DFT results

formula  symmetry  system  method  remark  result  experiment
CaGe2S2  P-3m1  -  r²SCAN+rVV10  -  cell volume per atom 24 Å³/atom  -
Au  P-3c1  -  r2SCAN  -  magnetic moment 0.0 μB per atom  -
ScNb  Pm-3m  -  r²SCAN, from the Fermi surface  -  ⟨ħω_p⟩ 5.14 eV  -
Mg3Hf5N8  R-3m  -  r2SCAN  -  difference in reflectivity between polarization directions at a wavelength of 633 nm 5 points; average interband ε_2 from 800 to 2500 nm 1.8; average 700–1350 nm optical absorption per particle volume for a small spherical nanoparticle in water 33.5 μm² per μm³; average 400–700 nm optical absorption per particle volume for a small spherical nanoparticle in water 6.7 μm² per μm³  -
Cs2AgNbTe4  Fddd  -  HSE06  -  theoretical minimum direct energy gap 2.11 eV; bandgap calculated with spin–orbit coupling (SOC) 1.84 eV  -
TiNb2  P-3m1  -  PBEsol with the coupling to phonons  -  γ 23.22 mJ/(mol K²)  -
BaTaNbO6  P-1  -  r²SCANh  -  theoretical electronic band gap 5.1 eV  -
NiTeO3  Pnma  -  r²SCAN+U  -  cell volume per atom 12 Å³/atom  -
TiNbGe4  F222  spin-orbit: if heavy  r2SCAN  -  line resistivity at 8 nm linewidth and 300 K (square cross-section, r2SCAN with any spin-orbit coupling correction) 36.8 μΩ cm  -
Pt2Cu4Zn  C2/m  -  r2SCAN  -  crystal density 13.05 g cm⁻³; formation energy with respect to competing phases 63 meV per atom; cohesive energy (E_coh) 4.27 eV atom⁻¹; electronic DOS g(E_F) 0.36 per eV per atom  -
MgScTe2  Pmma  -  r2SCAN  -  incompressibility 57 GPa  -
Ag2AuCrS4  Pbam  (100) surface  r2SCAN  -  surface energy per unit area 0.4 J/m2  -
schafarzikite-type ZnSb2O4  -  -  r²SCAN+rVV10  -  theoretical electronic band gap 2.9 eV  -
(041) Co7Ni8Ga surface  Cmmm  -  r2SCAN  -  surface energy per unit area 2.0 J/m2  -
ScSbTe3  Pnma  -  Boltzmann equation in r²SCAN+rVV10  -  off-diagonal fraction κ_OD/κ_L at 300 K (BTE, r2SCAN) 6.32 %; max-to-min anisotropy ratio of the phonon thermal conductivity at 300 K from r²SCAN BTE calculations 4.92; lattice thermal conductivity along the least conductive direction at 300 K (BTE, r2SCAN) 0.44 W m⁻¹ K⁻¹; mean relative spectral width of the phonon modes at 300 K from Boltzmann transport theory at the r²SCAN level 2.09 %; average κ_L at 300 K (BTE, r2SCAN) 1.13 W m⁻¹ K⁻¹  -
(0001) Ti2InC MAX phase surface  -  -  r2SCAN  -  surface energy per unit area 1.9 J/m2  -
Ba5La19Bi3S29  P1  -  r2SCAN  -  cell volume per atom 26 Å³/atom  -
(211) L12 AgAu3 surface  Pm-3m  -  r2SCAN  -  work function Φ 4.9 eV  -
ordered Ge0.75Si0.25  Pmc21  -  DD-RSH-CAM with spin-orbit coupling  -  theoretical electronic band gap 0.5 eV  -
BeSi2CN2  I-4m2  -  r²SCAN+rVV10  -  crystal density 3.26 g cm⁻³; formation energy with respect to competing phases 50 meV per atom; cohesive energy (E_coh) 6.17 eV atom⁻¹  -
delafossite LaCuO2  R-3m  temperature: 300  r2SCAN  -  c-axis lattice thermal conductivity at 300 K from the Boltzmann transport equation with r2SCAN 20.51 W m⁻¹ K⁻¹  -
Bi2Sn2O7  P212121  -  r²SCANh  -  cell volume per atom 14 Å³/atom  -
(110) La3CrS6 surface  Pnnm  -  r2SCAN  may be polar  surface energy per unit area 0.8 J/m2  -
hexagonal Pd2Ge  -  -  r²SCAN, for the best-conducting or the mean polarisation  above a zero of ε1 at 1.05 eV that is too damped to count  energy of the lowest-lying plasmon mode for the most conducting or the mean polarization 15.90 eV  -
LuMg2S3  P-3m1  -  r2SCAN  -  magnetic moment 0.0 μB per atom  -
Na2AuP  C2/c  -  perturbation theory (r²SCAN)  -  optical dielectric constant (AMSET input) 7.2  -
SiO2  R-3c  -  r2SCAN  -  crystal density 3.17 g cm⁻³; formation energy with respect to competing phases 113 meV per atom; cohesive energy (E_coh) 6.36 eV atom⁻¹  SiO2 (hexagonal): density = 2650 kg/m³, or 2.65 g/cm³ (298 K); SiO2 (phase not stated): cohesive energy = 6.24 eV per atom (atomization enthalpy at 298 K, from measured heats, thermochemical cycle)
Zn2GeP2Se  I-4m2  -  HSE06  -  theoretical electronic band gap 1.2 eV  -
(103) TlAuS2 surface  I-42d  -  r²SCAN+rVV10  perhaps lowered by a distortion  surface energy per unit area 0.3 J/m2  -
KAl2GeAs  P63mc  -  r²SCAN+rVV10  -  shear modulus 30 GPa; Young's modulus of elasticity 74 GPa  -
Ba2BiIrO6  C2/m  -  r2SCAN  the magnetic order is undecided  magnetic moment 0.0 μB per atom  -
LiMg2Bi2  C2/m  start: r²SCAN  G0W0 from r²SCAN  -  hot-electron lifetime at 2 eV (G0W0) 15.8 fs; G0W0 electron inelastic scattering length at 2 eV 8.4 nm; G0W0 hole lifetime at 2 eV 5.3 fs; inelastic mean free path (IMFP) of 2 eV holes from G₀W₀ 2.8 nm; G0W0 electron inelastic scattering length at 5 eV 2.5 nm  -